When Zn_Ga–W_In in InGaZnO4 (P2/m, #10) (Ga and Zn ordered in rows, charge +1, spin 1/2, on the In site with 6 O at a mean 2.19 Å, about C1 symmetry, nucleus: Ga with 5 O at 1.86 to 2.12 Å, 3.64 Å from the atom with the most spin) is calculated with DFT-HSE06 (remark: the isotropic part lacks core polarization), the smallest-magnitude principal value of the ⁶⁹Ga hyperfine tensor is 30.6 MHz, the gallium-69 hyperfine parameter along the principal axis of second-strongest coupling is 30.6 MHz and the gallium-69 hyperfine parameter along the principal axis of strongest coupling is 34.8 MHz. We ran DFT-HSE06 on Li_Ga–As_N in wurtzite GaN (P63mc, #186) (charge -1, spin 1/2, about C3v symmetry, nucleus: Ga with 4 N at 1.90 to 1.97 Å and 1 Li at 2.64 Å, 4.64 Å from the atom with the most spin, mean of 3 alike) (remark: the isotropic part lacks core polarization) and found that its smallest-magnitude principal value of the ⁶⁹Ga hyperfine tensor is -2.64 MHz, its gallium-69 hyperfine parameter along the principal axis of second-strongest coupling is -2.86 MHz and its gallium-69 hyperfine parameter along the principal axis of strongest coupling is 6.55 MHz. We ran DFT-HSE06 on Mg_Ga–Ge_Ga in monoclinic Ga2O3 (charge +1, spin 1/2, on the Ga site with 4 O at a mean 1.84 Å and the Ga site with 6 O at a mean 2.00 Å, about C1 symmetry, nucleus: Ga with 4 O at 1.82 to 1.90 Å, 1.9 Å from the atom with the most spin, the lower in isotropic coupling's size of 2 such) (remark: the isotropic part lacks core polarization) and found that its smallest-magnitude principal value of the ⁶⁹Ga hyperfine tensor is -54.4 MHz, its gallium-69 hyperfine parameter along the principal axis of second-strongest coupling is -55.6 MHz and its gallium-69 hyperfine parameter along the principal axis of strongest coupling is -57.2 MHz.